First-principles data

[SevenNet-l3i5+D3(BJ) (machine-learned potential)] ordered In₀.₂₅Al₀.₇₅As (space group Amm2, #38), -0.5% (010) biaxial strain: strain-induced change in total energy = 0.439 meV per atom, avg. in-plane stress (+ = tension) = -0.581 GPa
[r²SCAN] TaV₄WC₆ (space group P6̄, #174), -1.6% (0001) biaxial strain: N(E) within ~0.4 eV of EF = 0.810 states/eV per atom, strain-induced change in total energy = 10.41 meV per atom, avg. in-plane stress (+ = tension) = -10.48 GPa
[PBE] InBiNb2S4Se4, sheet: valence band maximum below the vacuum level = 5.69 eV
[GFN1-xTB (tight binding)] ordered In₀.₅Al₀.₅P (space group P3m1, #156): cell volume per atom = 23.8 Å^3/atom